First-principles data

Task: estimate the transition-state theory on HSE06-D3(BJ)//r2SCAN+rVV10 result for the reaction SiMe3(NMe2) → SiMe3* + NMe2* (opening one of the surface's Si-O bonds; SiMe3(NMe2) = (dimethylamino)trimethylsilane) on α-cristobalite SiO2(101) with 4.9 Si-H per nm² (1.63 nm² cell, gas at 10 Pa) (remark: r2SCAN+rVV10 missed its lab check on sticking probabilities; the product can fall back, so it assumes a further step that takes 1 s; with estimated vibrations).
Answer: log10 of the net rate per site in s⁻¹ at 150 °C, ignoring competing reactions -25.8, log10 of the net rate per site in s⁻¹ at 250 °C, ignoring competing reactions -23.9, log10 of the net rate per site in s⁻¹ at 350 °C, ignoring competing reactions -22.6 and log10 of the net rate per site in s⁻¹ at 450 °C, ignoring competing reactions -21.7